{"compound": "half-Heusler TaCoSn(110) surface", "system": "t_film = 8.3 Å", "method": "PET-OMat-S (machine-learned potential)", "γ_surf [J m-2]": 2.02}
{"compound": "Ir₃Cu", "space_group": "C2/m, No. 12", "system": "neutral iridium vacancy (VIr) (next to 3 Cu and 9 Ir), calculated in a cell of 36 atoms", "method": "r2SCAN", "density of electronic states g(E) within roughly 0.4 eV on either side of the Fermi level [states/eV per atom]": 0.920}
{"compound": "MgFeAlO₄", "space_group": "Imma, No. 74", "system": "chlorine incorporated on the oxygen sublattice (ClO) (next to 2 Al, 1 Fe and 1 Mg), site fraction 1/16", "method": "r2SCAN", "length of lattice vector a [Å]": 5.845, "unit-cell parameter b [Å]": 5.870, "c-axis lattice parameter [Å]": 8.400, "average nearest-neighbor distance at the 4-coordinate dopant site [Å]": 2.407, "change in average atomic volume [%]": 4.573}
{"compound": "GeSbTe₃", "system": "arsenic incorporated on the germanium sublattice (AsGe) in a sheet, dopant: As, 25%", "method": "r2SCAN+SOC", "work function φ [eV]": 4.95}
{"compound": "BaMnP2Se8", "space_group": "P-3", "system": "(10-10) surface, 15.8 Å film", "method": "r2SCAN+rVV10", "magnetic moment per atom [μB per atom]": 0.25}
{"compound": "WPt₄(110) surface", "space_group": "I4/m, No. 87", "system": "t_film = 13.2 Å", "method": "r2SCAN", "⟨dNN⟩ [Å]": 2.690, "slab thickness between the outermost nuclei [Å]": 12.03, "shortest nearest-neighbor distance [Å]": 2.647}
{"compound": "FeCoNi₄", "space_group": "Pmm2, No. 25", "system": "neutral hydrogen in an interstitial position (Hᵢ), calculated in a cell of 36 atoms", "method": "PBEsol", "density of electronic states g(E) within roughly 0.4 eV on either side of the Fermi level [states/eV per atom]": 1.095, "spin polarization near the Fermi level [%]": -55.40, "total spin magnetic moment of the cell [μ_B]": 40.29, "max. atomic spin moment ms [μ_B]": 2.658}
{"compound": "Ti₃MoCo₂Si₃", "space_group": "Amm2, No. 38", "method": "PBEsol", "density of electronic states g(E) within roughly 0.2 eV on either side of the Fermi level [states/eV per atom]": 0.566, "VRH shear modulus G [GPa]": 107.0, "VRH Young's modulus [GPa]": 272.1, "Poisson's ratio νH in the Hill approximation": 0.271, "longitudinal wave velocity of the polycrystalline aggregate [km s⁻¹]": 7.457, "transverse elastic wave velocity in the polycrystal [km s⁻¹]": 4.177}
{"compound": "Hf₂TiSe₄Te₂", "space_group": "C2/m, No. 12", "system": "two-dimensional structure, 1-layer slab", "method": "MS0", "work function φ [eV]": 5.02}
{"compound": "Nb₆WRh", "space_group": "Pm3̄, No. 200", "system": "molybdenum incorporated on the tungsten sublattice (MoW), site fraction 1/4", "method": "r2SCAN+rVV10", "density of electronic states g(E) within roughly 0.4 eV on either side of the Fermi level [states/eV per atom]": 0.935}
{"compound": "manganese aluminum", "space_group": "Pm3̄m, No. 221", "system": "beryllium incorporated on the manganese sublattice (BeMn), dopant: Be, 12.5%", "method": "PBEsol", "length of lattice vector a [Å]": 2.906, "average nearest-neighbor distance at the 8-coordinate dopant site [Å]": 2.471, "change in average atomic volume [%]": -0.820}
{"compound": "BaLaPd₂Ga₂", "system": "(112̄0)-oriented slab, thickness ≈ 9 Å", "method": "PBEsol+DMFT", "calculated band gap [eV]": 0.00}